Computed values

Formula & Case & Theory & Remark & ΔE relative to AbbA BaaB stacking [meV per unit cell] & Vertical separation between the closest atomic planes of neighboring layers [angstrom] \\
\hline
bilayer of GaSe-type Ga2SeTe (Se-Ga-Ga-Te from the bottom) midway between AbbA BaaB and AbbA CbbC stacking & stacking written from the bottom layer up, anion sites capitalized & rev-vdW-DF2 & not checked against measurements; sensitive to the choice of valence shells & 14.09 & 3.440 \\